DFT results

Task: estimate the r2SCAN+rVV10 result for the band of the wag of NH2 bonded to Hf and Si (mixed with the twist of NH2 bonded to Hf and Si; the higher in wavenumber of 2 such; one mode per cell) at the reacting site after the step N-HfCl3* + NH3 → N-HfCl2(NH2)* + HCl (earlier: HfCl4 binds at N-H and loses Cl as HCl) on β-Si3N4(0001) with 6.0 NH2 and 6.0 NH per nm² (1.5 nm² cell) (remark: such values missed their lab check in r2SCAN+rVV10; the product may have lower forms).
Answer: harmonic wavenumber 1017 1/cm

Q: What does rev-vdW-DF2 give for the band of the antisymmetric Mo-O stretch of O bonded to Mo (one mode per cell) at the reacting site after the step Si-H* + MoO2Cl2 → Si-MoO2Cl* + HCl on dimerized Si(100) slab (2×1 reconstruction, one terminal H per dimer atom) (1.2 nm² cell) (remark: the product may have lower forms)?
A: The harmonic wavenumber is 939 1/cm.

Q: What does r2SCAN+rVV10 give for the band of the bend of OH bonded to two Hf (mixed with the torsion of OH bonded to Hf; the 4th highest in wavenumber of 5 such; one mode per cell) at the reacting site after the step O-H* + HfI4 → O-HfI3* + HI on hydroxylated m-HfO₂(1̄11) with 2.3 terminal and 2.3 bridging OH groups per nm² (1.3 nm² cell) (remark: such values missed their lab check in r2SCAN+rVV10; the product may have lower forms)?
A: The harmonic wavenumber is 626 1/cm and the harmonic freq. (deuterated, H → D) is 473 1/cm.

Task: estimate the PBEsol result for the band of the antisymmetric C-H stretch of CH3 bonded to O (6 modes per cell) at the reacting site after the step O-H* + Hf(OMe)4 → O-Hf(OMe)3* + MeOH on Q³ α-cristobalite SiO₂(101) surface (4.9 SiOH nm⁻²) (1.6 nm² cell) (remark: such values missed their lab check in r2SCAN+rVV10; the product may have lower forms).
Answer: harmonic band position averaged over modes with intensities as weights 2988 1/cm

Q: What does PBEsol at r2SCAN's lattice give for a missing O atom paired with the H interstitial in indium gallium zinc oxide (InGaZnO₄) (P2/m) (Ga and Zn ordered in rows, charge +1, Cs symmetry, local vibrational mode: the 3rd highest of 3)?
A: The harmonic mode frequency ω (84-site supercell, Brillouin zone sampled at one point) is 853 1/cm.

Q: What does PBEsol give for the band of the less bonded N-H stretch of hydrogen-bonded NH2 bonded to Al (3 modes per cell) on AlN(0001) slab with its topmost Al atoms present as 75% Al–NH₂ and 25% Al–NH₃ (1.0 nm² cell) (remark: the slab has an unscreened polarization field)?
A: The harmonic band position averaged over modes with intensities as weights is 3412 1/cm.

Q: What does r2SCAN give for substitutional C on the O site paired with substitutional C on the O site in bixbyite indium sesquioxide (charge +4, C1 symmetry, local vibrational mode: the 5th highest of 6 found about its light atoms, shared by the defect's C and C) (remark: its lab check passed, but had no case like this; further local modes may be missing)?
A: The harmonic wavenumber is 759 1/cm and the ω_harm (both defect ¹²C → ¹³C) is 735 1/cm.

Task: estimate the rev-vdW-DF2 result for the band of the Ge-P stretch of PH2 bonded to Ge (mixed with the motion of the slab's own bonds; one mode per cell) at the reacting site after the step PH3(g) → PH2* + H* (at two bonded surface atoms (bare Ge and bare Ge)) on Ge(110) with adsorbed H covering the rest of the surface (1.4 nm² cell) (remark: the product may have lower forms).
Answer: harmonic wavenumber 321 1/cm

Q: What does r2SCAN give for substitutional C on the O site paired with the H interstitial in hafnium zirconate (HfZrO₄) (Pc) (polar orthorhombic phase, Hf and Zr in alternate (001) planes, charge -3, at a 4-fold site of O, C1 symmetry, local vibrational mode: the 4th highest of 4) (remark: its lab check passed, but had no case like this; the structure may be metastable in r2SCAN; may lie within the host's longitudinal optical band)?
A: The harmonic wavenumber is 830 1/cm and the harmonic LVM frequency (defect carbon as ¹³C instead of ¹²C) is 806 1/cm.

Q: What does PBEsol give for the band of the bend of OH bonded to two Al (mixed with the rock of CH3 bonded to Si; the 2nd highest in wavenumber of 3 such; 2 modes per cell) at the reacting site after the step O-H* + SiMe3Cl → O-SiMe3* + HCl on hydroxylated α-Al2O3(0001), with 15.3 bridging OH per nm² (1.4 nm² cell) (remark: such values missed their lab check in r2SCAN+rVV10; the product may have lower forms)?
A: The harmonic band position averaged over modes with intensities as weights is 830 1/cm.

Task: estimate the HSE06 at r2SCAN's lattice result for Si on Hf's site next to interstitial H in HfSiO4 (I41/amd) (charge -1, C1 symmetry, local vibrational mode: the 3rd highest of 4, mostly of atoms other than the defect's H and Si, in a phonon gap) (remark: its lab check passed, but had no case like this).
Answer: harmonic wavenumber 829 1/cm

Task: estimate the r2SCAN result for N on Ga's site in wurtzite GaN (P63mc) (charge +2, Cs symmetry, local vibrational mode: the 4th highest of 7, mostly of atoms other than the defect's N, in a phonon gap) (remark: its lab check passed, but had no case like this).
Answer: harmonic wavenumber 484 1/cm and localised-mode wavenumber in the harmonic approximation for ¹⁵N rather than ¹⁴N on the defect's N site 484 1/cm

Task: estimate the PBEsol at r2SCAN's lattice result for the H interstitial in 4H-carborundum (4H polytype, charge -1, C3v symmetry, local vibrational mode: the 2nd highest of 2, 2-fold degenerate).
Answer: harmonic mode frequency ω (96-site supercell, Brillouin zone sampled at one point) 1410 1/cm

Task: estimate the r2SCAN+rVV10 result for the band of the antisymmetric deformation of CH3 bonded to C (2 modes per cell) at the reacting site after the step EtSH → SEt* + H* (EtSH dissociates at a bond to H) on bare Ru(0001) surface (1.0 nm² cell) (remark: such values missed their lab check in r2SCAN+rVV10; the product may have lower forms).
Answer: harmonic band position averaged over modes with intensities as weights 1479 1/cm and harmonic freq. (deuterated, H → D) 1069 1/cm

Q: What does PBEsol at r2SCAN's lattice give for substitutional Li on the Zn site paired with substitutional N on the O site in zinc(II) oxide (ZnO) (charge -1, C3v symmetry, local vibrational mode: the 3rd highest of 4, degenerate, in a phonon gap) (remark: its lab check passed, but had no case like this)?
A: The harmonic wavenumber is 329 1/cm.

Q: What does ωB97X-D3(BJ) give for gaseous GeHFCl⁻ (singlet, anion of: chlorofluorogermyl radical)?
A: The vibrational wavenumber in the harmonic approximation (mode 1 out of 6, lowest first) is 168 1/cm, the vibrational wavenumber in the harmonic approximation (mode 2 out of 6, lowest first) is 295 1/cm, the vibrational wavenumber in the harmonic approximation (mode 3 out of 6, lowest first) is 550 1/cm, the vibrational wavenumber in the harmonic approximation (mode 4 out of 6, lowest first) is 670 1/cm, the vibrational wavenumber in the harmonic approximation (mode 5 out of 6, lowest first) is 735 1/cm and the vibrational wavenumber in the harmonic approximation (mode 6 out of 6, lowest first) is 1773 1/cm.

Task: estimate the ωB97X-D3(BJ) result for gaseous ReCl2⁻ (quintet, anion of: rhenium dichloride).
Answer: vibrational wavenumber in the harmonic approximation (mode 1 out of 4, lowest first) 84 1/cm, vibrational wavenumber in the harmonic approximation (mode 2 out of 4, lowest first) 86 1/cm, vibrational wavenumber in the harmonic approximation (mode 3 out of 4, lowest first) 330 1/cm and vibrational wavenumber in the harmonic approximation (mode 4 out of 4, lowest first) 334 1/cm